DFT results

rev-vdW-DF2 run on Al(C₂H₅)I₂ on Al-terminated ZrAl₃(110) with the ZrAl₃-type (D0₂₃) structure (remark: some starts fell apart, so it may be short-lived) finished: ΔE_ZPE upon adsorption = 0 eV, q_ads (Bader) = -1.04 e, work function change upon adsorption at one adsorbate per 1.47 nm² = 0.28 eV, highest unscaled harmonic adsorbate frequency ω_max = 2966 cm-1
rev-vdW-DF2 run on SiI₃CH₂CHCH₂ adsorbed on CoSi₂(110) exposing both Co and Si atoms finished: ΔE_ZPE upon adsorption = 0.03 eV, q_ads (Bader) = -1.12 e, work function change upon adsorption at one adsorbate per 1.21 nm² = -0.55 eV, highest unscaled harmonic adsorbate frequency ω_max = 2962 cm-1